{"compound": "tetragonal Mo1 Nb5 Ti2 (100) surface", "space_group": "I4/mmm", "system": "9.1 Å thick layer", "method": "r2SCAN+D3(BJ)-ATM", "surface energy per unit area [J/m²]": 2.40}
{"compound": "monoclinic Mo5 V2 (001) surface", "space_group": "C2/m", "system": "13.6 Å thick layer", "method": "HSE06 hybrid DFT", "remark": "doubtful: it includes the strain energy of another functional's geometry", "surface energy per unit area [J/m²]": 3.57}
{"compound": "trigonal Ge3 O1 Zr5", "space_group": "P-31m", "system": "substitutional Hf on the Zr site (8-fold site), 1 out of 30", "method": "r2SCAN meta-GGA", "a-axis length [Å]": 7.999, "lattice constant c [Å]": 5.616, "avg. dopant–NN distance (8 neighbors) [Å]": 2.808, "relative change in mean atomic volume [%]": -0.132}
{"compound": "monoclinic ordered Mg0.4Cd0.6Te", "space_group": "Cm", "system": "substitutional Sb on the Cd site (site 1 of 3), 1 out of 9", "method": "optPBE-vdW", "total spin magnetic moment of the cell [μB]": 0.997, "largest local magnetic moment (spin contribution) [μB]": 0.270}
{"compound": "hexagonal C1 Hf1 Nb1 S1", "space_group": "P-6m2", "method": "PET-OMat-S (machine-learned potential)", "ΔH_f [eV per atom]": -1.10}
{"compound": "Sc5AuAl4", "space_group": "P4/mmm", "system": "(110) surface, 9.5 Å film", "method": "BEEF-vdW", "calculated bandgap energy [eV]": 0.00}
{"compound": "trigonal Cs1 F6 Hg1 Li1 (11-20) surface", "space_group": "P312", "system": "8.2 Å thick layer", "method": "DFT-LDA", "remark": "doubtful: it includes the strain energy of another functional's geometry", "surface energy per unit area [J/m²]": 0.37}
{"compound": "In4GaAs3Sb2", "space_group": "Cm", "system": "neutral In vacancy (site 4 of 4), 30-atom cell, from the pure elements", "method": "DFT-LDA", "remark": "doubtful: it includes the strain energy of another functional's geometry", "formation energy [eV]": 3.10}
{"compound": "LaRhAl5", "space_group": "P4/mmm", "method": "r2SCAN meta-GGA", "DOS near E_F (about ±0.4 eV) [states/eV per atom]": 0.270}
{"compound": "BaSr3PBr5", "space_group": "Imm2", "method": "MACE-MPA-0+D3(BJ) (machine-learned potential)", "remark": "doubtful: the cell and its end members may not have kept one structure", "mixing energy relative to Sr4PBr5 and Ba4PBr5 in the C2/m structure [meV per atom]": -12.07}
{"compound": "AlNbO4", "space_group": "P21212", "system": "(010) surface, 7.4 Å film", "method": "HSEsol", "electron affinity (EA) [eV]": 3.69}
{"compound": "CaPd3Ge2", "space_group": "P63/mmc", "method": "r2SCAN meta-GGA", "DOS near E_F (about ±0.4 eV) [states/eV per atom]": 0.432}
{"compound": "β-Gd2Mo3O12", "space_group": "P-421m", "system": "substitutional N on the O site (site 3 of 4), 1 out of 24", "method": "DFT (PBEsol)", "a-axis length [Å]": 7.416, "lattice constant c [Å]": 10.67, "mean shortest interatomic distance from the doping site [Å]": 1.805, "relative change in mean atomic volume [%]": 0.434}
{"compound": "tetragonal Cr1 Mn1 V4", "space_group": "P4/mmm", "method": "HSE06 hybrid DFT", "remark": "doubtful: it includes the strain energy of another functional's geometry", "ΔH_f [eV per atom]": 0.24}
{"compound": "tetragonal ordered LaRuGe0.5Si0.5", "space_group": "P4mm", "system": "neutral native Ru interstitial, 24 atoms per supercell", "method": "DFT (PBEsol)", "DOS near E_F (about ±0.4 eV) [states/eV per atom]": 0.645}
{"compound": "orthorhombic Nb13 Pd3", "space_group": "Amm2", "system": "substitutional Mo on the Nb site (site 5 of 7), 1 out of 26", "method": "WC", "remark": "doubtful: it includes the strain energy of another functional's geometry", "ΔE_sub [eV]": 0.17}
{"compound": "monoclinic C1 Ge4 Sn1", "space_group": "Cm", "method": "r2SCAN meta-GGA", "a-axis length [Å]": 12.82, "b lattice parameter [Å]": 3.823, "lattice constant c [Å]": 5.490, "crystallographic density D_x [g/cm^3]": 5.730, "mean nearest-neighbor separation [Å]": 2.207, "conventional-cell β [deg]": 114.8}
{"compound": "wadsleyite (Mg2SiO4)", "method": "sX-LDA", "calculated largest energy gap near the Fermi level [eV]": 6.319, "calculated energy gap between occupied and unoccupied states [eV]": 6.319, "measured": "Mg2SiO4 (forsterite, Pnma): band gap = 8.7 eV (300 K, normal-incidence specular reflectance)"}
{"compound": "rhombohedral Cl6 In1 Li2 Rb1", "space_group": "R-3", "method": "PET-OMAD-S+D3(BJ) (machine-learned potential)", "mean atomic volume [Å³/atom]": 25.8}
{"compound": "rhombohedral Fe1 Li1 O6 Pb2", "space_group": "R3", "system": "neutral missing Pb atom (site 2 of 2), 40 atoms per supercell", "method": "HSE06 hybrid DFT", "total spin magnetic moment of the cell [μB]": 8, "largest local magnetic moment (spin contribution) [μB]": 1.948}
{"compound": "Al4CO4", "space_group": "Cmc21", "system": "Re substituting for Al (site 3 of 3), 1 in 16", "method": "DFT (PBEsol)", "remark": "doubtful: two programs disagree under PBEsol", "largest local magnetic moment (spin contribution) [μB]": 0.788}
{"compound": "Ba2SrReO6", "space_group": "C2/m", "system": "(010) surface, 6.0 Å film", "method": "r2SCAN meta-GGA", "surface energy per unit area [J/m²]": 0.85}
{"compound": "monoclinic Ga6 P1 Sb5", "space_group": "Pm", "system": "neutral missing Sb atom (site 2 of 5), 24 atoms per supercell", "method": "HSE06 hybrid DFT", "DOS near E_F (about ±0.4 eV) [states/eV per atom]": 0.093}
{"compound": "tetragonal Ge1 Ru3 Si1 W1", "space_group": "I4/mmm", "method": "rev-vdW-DF2", "remark": "doubtful: it includes the strain energy of another functional's geometry", "ΔH_f [eV per atom]": -0.25}